Relaxed structures from a DFT study of Sb substituting for Si at the metastable form of the coincidence interface of tetragonal MoSi2(110) with O-terminated α-quartz SiO2(0001)

They can include metastable forms and reference structures, such as a clean host or a free molecule. Learned potentials proposed many of the starting structures, and made any amorphous part.

A slab (Mo47O84SbSi128, net moment 3.6 μB), relaxed in r2SCAN with the first 48 atoms held:
260
Lattice="13.5521 0 0 6.7438 11.755 0 0 0 35.91" pbc="T T F"
Si 11.629 4.915 14.984
Si 16.412 6.561 15.229
Si 6.897 3.696 15.343
Si 12.889 10.057 15.307
Si 10.749 0.169 15.443
Si 2.037 1.526 15.464
O 11.441 3.391 15.498
Si 7.869 8.209 15.552
O 16.243 5.187 16.089
O 13.506 8.804 16.125
O 2.252 0.127 16.235
O 16.265 7.817 16.206
O 7.321 2.45 16.288
O 6.627 4.956 16.338
O 11.479 5.898 16.261
O 17.121 10.687 16.451
O 12.354 11.065 16.483
O 11.217 1.247 16.599
O 8.364 7.029 16.608
O 7.086 9.258 16.568
O 1.825 2.641 16.655
Si 11.406 2.902 17.094
Si 16.162 5.183 17.779
Si 13.852 8.949 17.808
Si 11.579 5.293 17.901
Si 15.999 10.393 17.863
Si 7.041 2.45 17.971
Si 7.023 5.032 18.02
Si 9.335 6.453 18.048
Si 6.999 10.368 17.986
Si 11.564 10.442 18.001
Si 2.583 2.683 18.193
Mo 13.804 3.891 18.23
Mo 16.165 7.792 18.203
Mo 9.335 11.605 18.162
Mo 18.325 11.553 18.248
Mo 4.813 3.811 18.348
Mo 9.316 3.824 18.268
Si 13.864 6.447 18.31
Mo 7.016 7.773 18.266
Mo 11.55 7.816 18.341
Mo 13.792 11.643 18.301
Si 9.194 1.23 18.445
Si 4.851 1.255 18.372
Si 4.839 6.353 18.38
Si 9.421 9.106 18.389
Si 18.327 9.046 18.489
Si 13.203 1.589 18.633
O 3.886 2.495 6.499
O 10.234 9.236 6.722
O 4.849 1.259 6.79
O 8.729 5.087 6.786
O 5.33 7.551 6.796
O 12.909 1.066 6.859
O 15.031 11.203 6.993
O 15.056 5.23 7.103
O 7.735 10.997 7.829
Si 4.484 2.299 7.99
O 8.223 6.041 7.987
O 17.541 9.388 7.967
Si 13.52 0.511 8.24
Si 9.959 9.831 8.201
O 15.64 4.261 8.251
Si 9.048 4.681 8.318
Si 5.043 8.12 8.28
O 9.097 11.271 8.269
O 16.185 9.048 8.382
Si 15.353 10.521 8.403
O 5.635 3.254 8.57
Si 14.587 5.442 8.641
O 10.535 4.725 8.888
O 6.376 8.695 8.984
O 9.103 8.714 9.007
O 11.324 10.262 8.961
O 12.276 0.006 9.147
O 14.401 1.547 9.118
O 8.249 3.498 9.058
O 13.099 5.118 9.1
O 3.599 1.773 9.21
O 14.002 10.098 9.203
O 4.31 7.108 9.308
O 16.295 11.524 9.265
O 15.153 6.665 9.516
Si 6.761 3.43 9.707
Si 11.73 4.974 9.937
Si 7.729 8.614 9.851
Si 2.189 1.686 9.992
Si 12.583 10.152 9.962
Si 17.695 11.649 10.051
Si 16.59 6.886 10.26
O 6.504 4.809 10.51
O 7.719 7.206 10.645
O 6.72 2.171 10.709
O 2.064 3.098 10.773
O 11.419 6.328 10.764
O 12.419 8.806 10.842
O 10.794 1.247 10.925
O 11.857 3.713 10.939
O 7.769 9.835 10.922
O 3.318 5.496 11.049
O 17.888 10.363 11.031
O 12.561 11.433 10.96
O 2.284 0.477 11.074
O 16.434 8.122 11.303
Si 7.166 5.936 11.453
Si 6.375 0.978 11.726
Si 11.921 7.545 11.701
Si 11.227 2.505 11.81
Si 2.562 4.261 11.755
Si 8.366 10.993 11.862
Si 17.18 9.343 12.059
O 8.473 5.295 12.171
O 14.733 4.815 12.391
O 7.762 0.602 12.495
O 6.015 6.384 12.497
O 9.907 3.069 12.575
O 13.176 7.022 12.58
O 10.684 8.014 12.657
O 7.104 11.534 12.725
O 5.236 1.489 12.77
O 3.619 3.657 12.812
O 9.529 10.406 12.838
O 12.354 1.99 12.862
O 16.082 10.186 12.914
O 18.324 8.709 13.031
Si 9.236 4.378 13.247
Si 14.056 5.914 13.349
Si 5.429 7.356 13.64
Si 15.216 11.384 13.56
Si 13.136 0.827 13.657
Si 4.445 2.578 13.665
Si 10.252 9.216 13.651
O 10.44 5.233 13.93
O 15.245 6.667 14.123
O 13.087 5.095 14.349
O 8.138 3.957 14.356
O 11.607 9.699 14.394
O 9.471 0.506 14.526
O 4.319 6.571 14.509
O 14.039 10.761 14.459
O 18.806 11.71 14.535
O 14.227 1.552 14.612
O 3.371 1.828 14.618
O 5.53 3.379 14.559
O 6.722 7.722 14.559
O 9.174 8.722 14.78
Mo 1.442 1.857 20.424
Si 8.217 3.176 20.432
Si 10.45 4.475 20.376
Si 14.953 4.503 20.421
Si 14.996 7.12 20.445
Si 12.706 8.433 20.437
Si 8.194 11.012 20.417
Si 12.713 10.995 20.433
Si 17.191 11.009 20.418
Si 3.674 0.538 20.473
Si 8.175 0.526 20.536
Mo 10.477 1.846 20.519
Mo 5.932 1.861 20.544
Si 3.691 3.201 20.492
Si 12.69 3.279 20.451
Si 5.944 4.452 20.457
Mo 3.679 5.806 20.537
Mo 8.197 5.8 20.47
Mo 12.716 5.816 20.488
Si 5.953 7.089 20.501
Si 10.464 7.107 20.464
Si 8.157 8.386 20.46
Si 17.176 8.396 20.545
Mo 5.941 9.705 20.541
Mo 14.97 9.705 20.541
Si 12.712 0.452 20.6
Mo 10.43 9.723 20.552
Si 4.827 1.219 22.723
Si 9.358 1.226 22.716
Si 13.863 1.235 22.743
Si 2.54 2.524 22.72
Mo 9.338 3.824 22.741
Mo 13.844 3.825 22.727
Si 7.079 5.138 22.713
Si 11.586 5.148 22.716
Si 16.099 5.141 22.749
Si 4.791 6.431 22.735
Si 9.304 6.429 22.693
Si 13.821 6.453 22.71
Mo 11.579 7.755 22.739
Si 9.32 9.058 22.725
Si 13.845 9.07 22.729
Si 18.361 9.057 22.742
Si 16.075 10.355 22.748
Si 7.072 2.519 22.753
Si 11.583 2.527 22.769
Mo 4.808 3.825 22.757
Mo 7.056 7.744 22.762
Mo 16.095 7.744 22.772
Si 7.058 10.345 22.764
Si 11.58 10.362 22.761
Mo 9.291 11.685 22.753
Mo 13.826 11.675 22.781
Mo 18.342 11.668 22.775
Si 10.453 7.113 24.923
Si 3.67 0.54 24.976
Si 12.701 0.543 25.029
Si 8.209 0.583 25.04
Mo 1.425 1.878 24.992
Mo 5.934 1.875 25.016
Si 3.686 3.178 25.04
Si 8.221 3.196 24.992
Si 5.913 4.457 24.998
Si 10.456 4.5 25.018
Si 14.962 4.496 25.009
Mo 3.675 5.776 25
Mo 8.191 5.789 24.984
Mo 12.705 5.812 24.98
Si 5.94 7.078 25.029
Si 14.975 7.141 24.988
Si 8.18 8.373 25.02
Si 17.236 8.413 25
Mo 5.931 9.691 24.993
Mo 10.431 9.705 24.98
Mo 14.959 9.731 25.014
Si 8.172 11.001 25.023
Mo 10.478 1.889 25.059
Si 12.702 3.203 25.074
Si 12.733 8.441 25.05
Si 12.713 11.006 25.065
Si 17.215 11.011 25.053
Si 13.785 1.399 27.142
Si 4.752 1.09 27.215
Si 2.573 2.334 27.231
Si 7.116 2.557 27.199
Mo 9.356 3.877 27.203
Mo 13.882 3.917 27.217
Si 7.005 5.046 27.188
Si 9.42 6.468 27.169
Si 13.9 6.493 27.166
Mo 7.087 7.622 27.236
Mo 11.599 7.773 27.181
Mo 16.104 7.815 27.164
Si 7.037 10.114 27.241
Mo 9.222 11.596 27.2
Mo 18.371 11.669 27.241
Mo 4.79 3.749 27.285
Si 11.651 5.178 27.34
Si 16.142 5.334 27.29
Si 4.764 6.43 27.285
Si 9.36 9.02 27.267
Si 18.385 8.994 27.277
Si 11.494 10.333 27.294
Si 16.053 10.41 27.288
Mo 13.807 11.72 27.255
Si 9.373 1.232 27.43
Mo 11.542 2.571 27.517
Mo 13.842 9.124 27.74
Si 7.098 11.712 28.924
Si 2.473 3.793 28.972
Si 8.151 5.876 29.027
Si 5.885 1.918 29.077
Si 12.701 7.059 29.279
Sb 15.08 7.92 29.828
